{"compound": "CsCl-type lithium auride", "system": "+3% shear deformation between [001] and [110]", "method": "PBE", "calculated energy band gap [eV]": 0.00}